Task: estimate the r2SCAN meta-GGA result for Y3PN4 (space group R3m).
Answer: E_form -1.56 eV per atom

Q: What does r2SCAN meta-GGA give for ZnGa2GeN4 (space group No. 121)?
A: The B0 is 193 GPa.

Task: estimate the Eliashberg theory (on r2SCAN's linear response, with PBEsol's spin-orbit correction) result for hafnium titanium nitride (Hf2TiN3) (space group No. 139).
Answer: r2SCAN superconducting coherence length in the clean limit, including any spin-orbit correction 35 nm, product λ⟨ω²⟩ of EPC constant and mean square phonon frequency in r2SCAN, with any SOC correction 919 meV² and ωln 18.7 meV

Q: What does Meep, on r2SCAN+D4 give for Zr4N3Cl2 (space group P-3m1)?
A: The wire-grid polarizer extinction ratio at 193 nm is 37.3 dB and the TM transmittance of the wire-grid polarizer at 193 nm is 29 %.